Ge(100)-(2×1) passivated with one H per dimer atom (two per dimer) at an adsorbed HCl coverage of 3.1 per nm², lateral cell area of 1.28 nm² by r2SCAN+rVV10 (remark: a rebuilt layer, which a real surface needn't reach) → mean net atomic charge (Bader) before modification, surface Ge that gains 1 added H neighbours 0.15 e, average Bader charge on surface Ge atoms with 1 added H, after surface modification 0.48 e, mean Ge–Ge back-bond length before modification, for back bonds that stay intact, surface Ge bonded to 1 of the added H 2.453 Å, mean bond distance from surface Ge carrying 1 added H to its back-bonded Ge neighbours, intact bonds, after modification 2.430 Å
GaN(10-10), with one NH2 on each top Ga and one H on each top N, after replacing 2.0 NH2 per nm² by Br, 0.99 nm² cell by r2SCAN+rVV10 → mean net atomic charge (Bader) before modification, surface Ga that gains 1 added Br neighbours 1.69 e, average Bader charge on surface Ga atoms with 1 added Br, after surface modification 1.62 e, mean interatomic distance, prior to modification, along the Ga–N back bonds that stay intact, for surface Ga binding 1 added Br 1.954 Å, mean bond distance from surface Ga carrying 1 added Br to its back-bonded N neighbours, intact bonds, after modification 1.929 Å
7.5 HCl nm⁻² on initially bare 4H-SiC(11-20), lateral cell area of 1.07 nm² by r2SCAN+rVV10 → mean net atomic charge (Bader) before modification, surface C that gains 1 added H neighbours -2.76 e, average Bader charge on surface C atoms with 1 added H, after surface modification -2.27 e, mean interatomic distance, prior to modification, along the C–Si back bonds that stay intact, for surface C binding 1 added H 1.793 Å, mean bond distance from surface C carrying 1 added H to its back-bonded Si neighbours, intact bonds, after modification 1.848 Å